First-principles data

Pb5Si2C in #156 | HISS (remark: without LO-TO splitting) | top optical phonon: 897 cm⁻¹
LiLa2AuO2Te2 in #115 | PBEsol (remark: doubtful) | static permittivity: 21
Sn3CSi2 in #44 | PBEsol | volume: 23 Å³ per atom
L12 CrNi3 in #221 | PBEsol | volume: 11 Å³ per atom